Pd2CuZn (#225) by r2SCAN meta-GGA → ε′(633 nm) -9.1, imaginary part of the dielectric constant at a wavelength of 633 nm 19
CaMo2O5(SeO3)2 (P-1) by r2SCAN+rVV10 → bulk modulus K 43 GPa